DFT results

Task: estimate the DFT-PBE result for orthorhombic Ni6In2BiSb (Pmm2, no. 25).
Answer: average volume per atom 16.3 Å3/atom

Q: What does revPBE give for the rhombohedral B2NP (11-20) surface (R3m, no. 160) (8.7 Å film) (remark: doubtful: it includes the strain energy of another functional's geometry)?
A: The surface energy is 0.31 J/m^2.

Q: What does DFT (LDA) give for a sheet of rhombohedral GeSb2Te4 (R3m, no. 160) (1 layer)?
A: The cleavage energy is 0.33 J/m^2.

Q: What does DFT-r2SCAN give for rhombohedral V3MoO6 (R3, no. 146) (remark: doubtful)?
A: The average volume per atom is 10.3 Å3/atom.

Q: What does DFT-PBEsol give for the monoclinic Pt3Ge (010) surface (C2/m, no. 12) (7.8 Å film)?
A: The average nearest-neighbor distance is 2.457 Å, the separation of the film's two opposite outermost atomic planes is 7.179 Å and the shortest nearest-neighbor distance is 2.390 Å.

Q: What does BLYP give for rhombohedral Zn2Ga3AlO8 (R-3m, no. 166)?
A: The computed bandgap is 3.02 eV.

Task: estimate the MACE-MPA-0 (machine-learned potential) result for Tl4BrCl3 (Pm-3m).
Answer: ΔE_f -1.09 eV per atom

Q: What does SevenNet-l3i5 (machine-learned potential) give for a neutral Al-on-Co antisite in CoAl5 (P2/m) (under +2% of biaxial strain in the (001) plane ({111} on the underlying cubic axes), 24-atom cell, Co-rich)?
A: The E_form is 0.63 eV.